DFT results

We ran r²SCAN on Ag5AuSe3 (space group P-1) and found that its plasma frequency is 0.47 eV, its rms Fermi velocity is 2.64 ×10⁵ m/s, its resistivity times mean free path is 637 ×10⁻¹⁶ Ω m², its lowest plasma frequency is 0.27 eV, its highest plasma frequency is 0.58 eV and its resistivity times mean free path along best axis is 438 ×10⁻¹⁶ Ω m². We ran r²SCAN on W3TaB4 (space group #25) and found that its plasma frequency is 6.33 eV, its rms Fermi velocity is 7.23 ×10⁵ m/s, its resistivity times mean free path is 9.43 ×10⁻¹⁶ Ω m², its lowest plasma frequency is 5.87 eV, its highest plasma frequency is 6.92 eV and its resistivity times mean free path along best axis is 7.36 ×10⁻¹⁶ Ω m². When MnV12Si3 (space group #47) is calculated with r²SCAN, the plasma frequency is 2.24 eV, the rms Fermi velocity is 1.71 ×10⁵ m/s, the resistivity times mean free path is 18.4 ×10⁻¹⁶ Ω m², the lowest plasma frequency is 2.18 eV, the highest plasma frequency is 2.28 eV and the resistivity times mean free path along best axis is 17.9 ×10⁻¹⁶ Ω m². We ran r2SCAN+U on RuNpBa2O6 (space group #225) and found that its plasma frequency is 1.47 eV, its rms Fermi velocity is 2.37 ×10⁵ m/s, its resistivity times mean free path is 58.9 ×10⁻¹⁶ Ω m² and its spin polarisation of current is 100 %. When CaCo2SbN (space group Cmcm) is calculated with r²SCAN, the plasma frequency is 1.33 eV, the rms Fermi velocity is 2.13 ×10⁵ m/s, the resistivity times mean free path is 68.6 ×10⁻¹⁶ Ω m², the lowest plasma frequency is 1.18 eV, the highest plasma frequency is 1.57 eV and the resistivity times mean free path along best axis is 54.1 ×10⁻¹⁶ Ω m². We ran r²SCAN on Co2PtTe4 (space group Fd-3m) and found that its plasma frequency is 2.78 eV, its rms Fermi velocity is 4.57 ×10⁵ m/s and its resistivity times mean free path is 32.8 ×10⁻¹⁶ Ω m². We ran r²SCAN on Pd3NiCa2 (space group #166) and found that its plasma frequency is 3.55 eV, its rms Fermi velocity is 3.75 ×10⁵ m/s, its resistivity times mean free path is 16.2 ×10⁻¹⁶ Ω m², its lowest plasma frequency is 3.43 eV, its highest plasma frequency is 3.78 eV and its resistivity times mean free path along best axis is 14.1 ×10⁻¹⁶ Ω m². We ran r²SCAN on Zr6C3O2 (space group #12) and found that its plasma frequency is 3.43 eV, its rms Fermi velocity is 4.83 ×10⁵ m/s, its resistivity times mean free path is 21.3 ×10⁻¹⁶ Ω m², its lowest plasma frequency is 2.82 eV, its highest plasma frequency is 3.87 eV and its resistivity times mean free path along best axis is 17.2 ×10⁻¹⁶ Ω m². We ran r²SCAN on Au4Ti (space group #87) and found that its plasma frequency is 2.76 eV, its rms Fermi velocity is 3.67 ×10⁵ m/s, its resistivity times mean free path is 26.8 ×10⁻¹⁶ Ω m², its lowest plasma frequency is 2.16 eV, its highest plasma frequency is 3.68 eV and its resistivity times mean free path along best axis is 14.3 ×10⁻¹⁶ Ω m². We ran r²SCAN on Sc4Sr (space group #139) and found that its plasma frequency is 1.79 eV, its rms Fermi velocity is 2.89 ×10⁵ m/s, its resistivity times mean free path is 46.1 ×10⁻¹⁶ Ω m², its lowest plasma frequency is 0.36 eV, its highest plasma frequency is 2.18 eV and its resistivity times mean free path along best axis is 31.1 ×10⁻¹⁶ Ω m². We ran r²SCAN on Sr6Ag2In (space group Immm) and found that its plasma frequency is 1.86 eV, its rms Fermi velocity is 2.79 ×10⁵ m/s, its resistivity times mean free path is 43.6 ×10⁻¹⁶ Ω m², its lowest plasma frequency is 1.50 eV, its highest plasma frequency is 2.32 eV and its resistivity times mean free path along best axis is 30.8 ×10⁻¹⁶ Ω m². When AlTi8C4 (space group #87) is calculated with r²SCAN, the plasma frequency is 2.65 eV, the rms Fermi velocity is 2.46 ×10⁵ m/s, the resistivity times mean free path is 18.8 ×10⁻¹⁶ Ω m², the lowest plasma frequency is 1.96 eV, the highest plasma frequency is 3.65 eV and the resistivity times mean free path along best axis is 10.5 ×10⁻¹⁶ Ω m².